Computed values

- hydroxylated (-111) face of monoclinic-phase HfO₂ bearing 2.3 terminal and 2.3 bridging OH groups per square nanometer, C atom (bonded to H, N and C; one of 2 alike) of intact adsorbed pyridine, coverage 0.76 per nm²: HSE06 ΔSCF on r²SCAN+rVV10 geometries (remark: not checked against measurements) core-level C 1s binding-energy shift (relative to C bonded to H, N and C in gaseous pyridine) 0.06 eV